SnF3 (Fm-3m) / HSE06 with spin-orbit coupling where it matters, over all directions / electron effective mass: 0.52 m_0